{"formula": "trigonal Ga₂SiHSe₂", "sg": "P-3m1", "xc": "r2SCAN+rVV10", "formation energy [eV atom⁻¹]": -0.43}